Computed values

## O1 Sc2 Sn2 Ti2 in I4/mmm, No. 139, neutral interstitial N, 35 atoms/cell
hybrid DFT (HSE06) results
D(E) averaged from about 0.4 eV below to about 0.4 eV above E_F: 0.575 states/eV per atom